Calculated properties

* In2SnBi2 (C2/m), Mg substituting for In (2-fold site), 1 in 12: DFT-LDA (remark: doubtful) N(E) within ~0.4 eV of E$_F$ 0.448 states/eV per atom
* V3Co (Pm-3n), Ru substituting for Co, 1 in 8: r²SCAN N(E) within ~0.4 eV of E$_F$ 0.883 states/eV per atom
* lanthanum yttrium scandium telluride La$_2$Y$_3$ScTe$_6$ (C2/m), Bi$_{\mathrm{Y}}$ (site 2 of 2), with 11.1% bismuth: HSE03 N(E) within ~0.4 eV of E$_F$ 0.503 states/eV per atom
* Ca3Cu2O4Cl2 (I4/mmm), P substituting for O, 25% P: GGA-PBEsol N(E) within ~0.4 eV of E$_F$ 0.326 states/eV per atom
* Sc-Zr compound ScZr$_4$ (C2/m): GGA-PBEsol N(E) within ~0.4 eV of E$_F$ 1.397 states/eV per atom
* barium lanthanum antimonide BaLa$_5$Sb$_6$ (C2/m), Zr$_{\mathrm{La}}$ (site 3 of 3), on 1 of 15 sublattice sites: r²SCAN+SOC N(E) within ~0.4 eV of E$_F$ 0.352 states/eV per atom
* Sn3Te4 (R-3m), neutral Te-on-Sn antisite (site 2 of 2), 28-atom cell: vdW-DF2 N(E) within ~0.4 eV of E$_F$ 0.605 states/eV per atom
* Mg-Zn compound Mg$_4$Zn$_3$ (R-3): r²SCAN+rVV10+SOC N(E) within ~0.4 eV of E$_F$ 0.291 states/eV per atom
* Ca-Y-Pt-In compound CaYPt$_4$In$_2$ (P-6m2): MS1 N(E) within ~0.4 eV of E$_F$ 0.438 states/eV per atom
* Y2IrPdC (P4/mmm), neutral Ir vacancy, 40-atom cell: GGA-PBEsol N(E) within ~0.4 eV of E$_F$ 0.437 states/eV per atom
* cesium platinum oxide Cs$_4$PtO$_4$ (I4/m), N$_{\mathrm{O}}$, on 1 of 16 sublattice sites: r²SCAN+D3(BJ) N(E) within ~0.4 eV of E$_F$ 0.680 states/eV per atom
* Fe3Pt (Pm-3n), neutral Fe-on-Pt antisite, 32-atom cell: r²SCAN+rVV10 N(E) within ~0.4 eV of E$_F$ 0.485 states/eV per atom, spin polarization near the Fermi level -45.41 %, net spin magnetization integrated over the cell 75.45 μ_B, largest on-site spin moment 3.064 μ_B
* Rh5Pt7 (C2/m), Al substituting for Pt (next to 6 Pt and 6 Rh), 1 in 21: optB88-vdW N(E) within ~0.4 eV of E$_F$ 1.470 states/eV per atom
* La-Cu-Ga-Al compound La$_2$CuGa$_4$Al$_3$ (C222), Ni$_{\mathrm{Al}}$ (5-fold site), on 1 of 9 sublattice sites: GGA-PBEsol N(E) within ~0.4 eV of E$_F$ 0.306 states/eV per atom
* CrB-type manganese monoboride, C$_{\mathrm{B}}$, with 25% carbon: OFR2 N(E) within ~0.4 eV of E$_F$ 0.485 states/eV per atom, spin polarization near the Fermi level 0.12 %, net spin magnetization integrated over the cell 6.831 μ_B, largest on-site spin moment 1.844 μ_B
* Sc-Pt-Pd compound ScPtPd$_6$ (P4/mmm): GGA-PBEsol N(E) within ~0.4 eV of E$_F$ 1.161 states/eV per atom
* Mg-Pd-In compound MgPd$_{14}$In (P4/mmm): r²SCAN N(E) within ~0.4 eV of E$_F$ 1.112 states/eV per atom
* SrCa2Zn2 (C2/m), Ba substituting for Sr, 1 in 5: r²SCAN+SOC N(E) within ~0.4 eV of E$_F$ 0.808 states/eV per atom
* vanadium nickel silicide VNi$_2$Si$_3$ (R3m), Si$_{\mathrm{Ni}}^{0}$ (next to 5 Si and 3 V), 24-atom host supercell: rev-vdW-DF2 N(E) within ~0.4 eV of E$_F$ 0.569 states/eV per atom
* Sc4RuAg (P4/mmm): GGA-PBEsol N(E) within ~0.4 eV of E$_F$ 1.225 states/eV per atom
* Ca3Ag2Al7 (R-3m), neutral C interstitial, 48-atom cell: MS-PBEl N(E) within ~0.4 eV of E$_F$ 0.353 states/eV per atom
* yttrium germanide Y$_5$Ge$_3$ (P6$_3$/mcm), Cd$_{\mathrm{Ge}}$, on 1 of 12 sublattice sites: r²SCAN N(E) within ~0.4 eV of E$_F$ 0.586 states/eV per atom
* Mg-Sc-Ir-Cu compound MgSc$_4$Ir$_2$Cu (R-3m), V$_{\mathrm{Sc}}^{0}$ (next to 1 Cu, 4 Ir, 3 Mg and 6 Sc), 32-atom host supercell: HSE N(E) within ~0.4 eV of E$_F$ 0.529 states/eV per atom
* Ti-Nb-Mo compound TiNb$_3$Mo$_4$ (Pmmm), Hf$_{\mathrm{Nb}}$ (site 1 of 2), with 8.33% hafnium: vdW-DF2 N(E) within ~0.4 eV of E$_F$ 1.135 states/eV per atom
* Co5NiS8 (I-4m2), neutral Co vacancy (6-fold site), 28-atom cell: GAM N(E) within ~0.4 eV of E$_F$ 0.727 states/eV per atom
* Pt-Cu compound Pt$_3$Cu$_5$ (R-3m), Ga$_{\mathrm{Pt}}$, on 1 of 12 sublattice sites: r²SCAN+SOC N(E) within ~0.4 eV of E$_F$ 0.441 states/eV per atom
* barium platinum arsenide Ba$_2$Pt$_8$As (Cm), Sr$_{\mathrm{Ba}}$, on 1 of 6 sublattice sites: GGA-PBEsol N(E) within ~0.4 eV of E$_F$ 0.520 states/eV per atom
* HfIrAl2 (Cmcm), Au substituting for Ir, 1 in 8: r²SCAN N(E) within ~0.4 eV of E$_F$ 0.354 states/eV per atom
* titanium oxide Ti$_4$O$_5$ (I4/m), Ag$_{\mathrm{Ti}}$, on 1 of 16 sublattice sites: HSE (remark: doubtful: the cell isn't fully relaxed) N(E) within ~0.4 eV of E$_F$ 0.108 states/eV per atom
* barium gold copper arsenide Ba$_2$AuCu$_3$As$_4$ (C222): r²SCAN+SOC N(E) within ~0.4 eV of E$_F$ 0.360 states/eV per atom
* La6As2P3Se (P-1), neutral P vacancy (site 1 of 2), 36-atom cell: r²SCAN N(E) within ~0.4 eV of E$_F$ 0.326 states/eV per atom
* Hf$_2$BN (P2$_1$/m): MS0 N(E) within ~0.4 eV of E$_F$ 0.270 states/eV per atom